First-principles data

[r2SCAN+rVV10] alpha-cristobalite SiO2 (101) surface carrying 4.9 × 10¹⁴ single silanols/cm², band of the O-H stretch of weakly hydrogen-bonded OH bonded to Si (one mode per cell) at the reacting site before the step O-MoCl4* + N2H4 → O-MoCl3(NHNH2)* + HCl (earlier: MoCl5 binds at O-H and loses Cl as HCl), cell area 1.6 nm² (remark: such values missed their lab check in r2SCAN+rVV10): harmonic vibrational frequency = 3677 cm-1, harmonic frequency ω of the deuterated analog (D for H) = 2678 cm-1
[r2SCAN] monoclinic zirconium(IV) oxide (P2_1/c, #14), interstitial H atom neighboring a Ta dopant on a Zr site, charge -1, C1 symmetry, local vibrational mode: the 3rd highest of 3: harmonic frequency = 987 cm-1, harmonic vibrational wavenumber after ¹⁶O → ¹⁸O isotopic substitution of one O atom near the defect = 982 cm-1
[RPBE at r2SCAN's lattice] ordered Hf0.5Zr0.5O2 (Pc, #7), Ga dopant on a Hf site neighboring a C dopant on an O site, polar orthorhombic phase, Hf and Zr in alternate (001) planes, charge +3, at a 3-fold site of O, C1 symmetry, local vibrational mode: the highest of 4 (remark: its lab check passed, but had no case like this; the structure may be metastable in r2SCAN): harmonic frequency = 1108 cm-1
[r2SCAN] germanium-I, interstitial F atom neighboring a N substitutional, at the measured lattice, charge 0, C1 but nearly Cs symmetry, local vibrational mode: the 4th highest of 4 (remark: the structure may be metastable in r2SCAN): harmonic frequency = 345 cm-1, harmonic wavenumber after ¹⁴N → ¹⁵N isotopic substitution at the defect N atom = 336 cm-1
[PBEsol] pristine GaN(10-10), band of the Ga-N stretch of N bonded to two C and Ga (mixed with the antisymmetric Ga-N stretch of N bonded to three Ga and Si; one mode per cell) at the reacting site after the step SiMe3(NMe2) → SiMe3* + NMe2*, cell area 1.0 nm² (remark: the product may have lower forms): harmonic vibrational frequency = 534 cm-1
[r2SCAN] cubic magnesium monoxide (Fm-3m, #225), Sc dopant on a Mg site neighboring a B dopant on a Mg site, charge +1, Cs symmetry, local vibrational mode: the 3rd highest of 3 (remark: its lab check passed, but had no case like this): harmonic frequency = 760 cm-1, ω_harm (defect B: ¹¹B → ¹⁰B) = 781 cm-1, harmonic vibrational frequency with ¹⁸O substituted for ¹⁶O at an O site 1.55 Å from the defect B atom = 756 cm-1
[PBEsol] amorphous HfO2 with 6.7 OH/nm², band of the Hf-O stretch of OH bonded to two Hf (the higher in wavenumber of 2 such; 2 modes per cell) at the reacting site after the step O-HfCl3* + H2O → O-HfCl2(OH)* + HCl (earlier: HfCl4 binds at O-H and loses Cl as HCl), cell area 1.2 nm² (remark: such values missed their lab check in r2SCAN+rVV10; one small patch, and a learned potential made the glass; the product may have lower forms; less sure, as it couples to atoms that were held): harmonic band position averaged over modes with intensities as weights = 517 cm-1
[rev-vdW-DF2] clean (0001) surface of ruthenium, band of the antisymmetric deformation of CH3 bonded to three Ru (4 modes per cell) at the reacting site before the step AlMe2* → AlMe* + Me* (earlier: AlMe3 monomer dissociates at its bond to Me), cell area 1.0 nm² (remark: such values missed their lab check in r2SCAN+rVV10; one Me had left the Al atom beforehand, which the equation doesn't show; other bonds also changed, which the equation doesn't show): harmonic band position averaged over modes with intensities as weights = 1275 cm-1
[r2SCAN] rhombohedral LaAlO3 (R-3c), N on O's site next to Sr on La's site, charge +2, C1 symmetry, further mode above the host's phonon bands: the 2nd highest of 3, largest on an O with 2 Al and 3 La as neighbours: harmonic frequency = 856 cm-1
[rev-vdW-DF2] clean (111) surface of iridium, band of the symmetric C-H stretch of CH3 bonded to C (the higher in wavenumber of 2 such; one mode per cell) at the reacting site before the step ZnEt* → Zn* + Et* (earlier: ZnEt2 dissociates at its bond to Et), cell area 1.0 nm² (remark: such values missed their lab check in r2SCAN+rVV10): harmonic vibrational frequency = 2906 cm-1
[PBEsol] Si(100)-(2×1):H,OH (one of each per dimer, OH at the same end of every dimer in a row), band of the Si-O stretch of O bonded to Hf and Si (mixed with the antisymmetric Hf-O stretch of O bonded to Hf and Si; the lower in wavenumber of 2 such; one mode per cell) at the reacting site after the step O-H* + O-HfCl3* → (O)2HfCl2* + HCl (earlier: HfCl4 binds at O-H and loses Cl as HCl), cell area 1.2 nm² (remark: the product may have lower forms): harmonic vibrational frequency = 810 cm-1
[PBEsol at r2SCAN's lattice] rutile GeO2 (P42/mnm), N on O's site next to a vacancy of O, charge +1, nearly C2v symmetry, local vibrational mode: the only one (remark: its lab check passed, but had no case like this): harmonic frequency = 922 cm-1
[rev-vdW-DF2] clean (110) surface of molybdenum, band of the in-plane vibration of H bonded to three Mo (the higher in wavenumber of 2 such; one mode per cell) at the reacting site after the step AlHMe2 → AlMe2* + H*, cell area 1.1 nm² (remark: such values missed their lab check in r2SCAN+rVV10; the product may have lower forms): harmonic vibrational frequency = 803 cm-1
[r2SCAN+rVV10] amorphous InGaZnO4 with 6.9 OH/nm², band of the bend of OH bonded to Ga and In (the lower in wavenumber of 2 such; one mode per cell) at the reacting site before the step O-AlCl2* + H2O → O-AlCl(OH)* + HCl (earlier: AlCl3 monomer binds at O-H and loses Cl as HCl), cell area 1.2 nm² (remark: such values missed their lab check in r2SCAN+rVV10; one small patch, and a learned potential made the glass): harmonic vibrational frequency = 832 cm-1, harmonic frequency ω of the deuterated analog (D for H) = 610 cm-1
[r2SCAN+rVV10] amorphous Si3N4 with 4.3 NH2 and 4.3 NH per nm², band of the wag of NH2 bonded to Si (one mode per cell) at the reacting site before the step N-H* + HfCl4 → N-HfCl3* + HCl, 1.2 nm² cell (remark: such values missed their lab check in r2SCAN+rVV10; one small patch, and a learned potential made the glass): harmonic vibrational frequency = 670 cm-1
[rev-vdW-DF2] bare Pt(111), band of the symmetric Pt-O stretch of O bonded to three Pt (mixed with the Pt-O stretch of O bonded to Pt and Ru; one mode per cell) at the reacting site after the step RuO4 → RuO3* + O*, 1.1 nm² cell (remark: such values missed their lab check in r2SCAN+rVV10; the product may have lower forms): harmonic vibrational frequency = 450 cm-1
[PBEsol at r2SCAN's lattice] zinc-blende indium monophosphide (F-43m, #216), Si dopant on an In site neighboring a Cd dopant on an In site, charge 0, Cs symmetry, local vibrational mode: the highest of 8 found about its light atoms, mainly a stretch of P-Si (remark: further local modes may be missing): harmonic wavenumber for a supercell of 64 lattice sites with single-k-point sampling = 419 cm-1
[HSE06 at r2SCAN's lattice] hexagonal lanthanum sesquioxide (P-3m1, #164), F dopant on an O site neighboring an Al dopant on a La site, charge +1, at a 6-fold site of O, Cs symmetry, local vibrational mode: the highest of 4, mainly a stretch of O-Al (remark: its lab check passed, but had no case like this): harmonic wavenumber for a supercell of 70 lattice sites with single-k-point sampling = 676 cm-1
[r2SCAN] bixbyite diindium trioxide, Mg dopant on an In site, charge -1, S6 symmetry, local vibrational mode: the only one, in a phonon gap (remark: its lab check passed, but had no case like this; may lie within the host's longitudinal optical band): harmonic frequency = 271 cm-1, harmonic vibrational wavenumber after ²⁴Mg → ²⁶Mg substitution of the defect Mg atom = 267 cm-1
[PBEsol at r2SCAN's lattice] zinc-blende aluminium arsenide (F-43m, #216), interstitial H atom neighboring a missing As atom, charge 0, C2v symmetry, local vibrational mode: the highest of 7, an asymmetric Al-H-Al stretch (remark: the cell may be too small; may depend on the cell's size and k-points; rough, as the stretch pulls hard on its neighbours): harmonic frequency = 1146 cm-1
[r2SCAN] zinc-blende gallium monophosphide (F-43m, #216), Si dopant on a Ga site neighboring a N dopant on a P site, charge -1, Cs symmetry, local vibrational mode: the 4th highest of 8, in a phonon gap (remark: its lab check passed, but had no case like this): harmonic frequency = 317 cm-1, wavenumber ν̃ in the harmonic approximation (Si-30 replacing Si-28 on the defect's Si site) = 315 cm-1
[PBEsol] amorphous Al2O3 with 7.2 OH/nm², band of the bend of OH bonded to Al and Hf (one mode per cell) at the reacting site after the step O-H* + HfCl4 → O-HfCl3* + HCl, cell area 1.1 nm² (remark: such values missed their lab check in r2SCAN+rVV10; one small patch, and a learned potential made the glass; other bonds also changed, which the equation doesn't show; the product may have lower forms): harmonic vibrational frequency = 826 cm-1
[rev-vdW-DF2] bare Cu(111), band of the Mo-Cl stretch of Cl bonded to Mo (one mode per cell) at the reacting site after the step MoO2Cl2 → MoO2Cl* + Cl*, 0.9 nm² cell (remark: such values missed their lab check in r2SCAN+rVV10; the product may have lower forms): harmonic vibrational frequency = 409 cm-1
[PBEsol] bare Co(0001), band of the antisymmetric Co-O stretch of O bonded to three Co and Mo (one mode per cell) at the reacting site after the step MoOCl4 → MoOCl3* + Cl*, 0.8 nm² cell (remark: such values missed their lab check in r2SCAN+rVV10; the product may have lower forms): harmonic vibrational frequency = 344 cm-1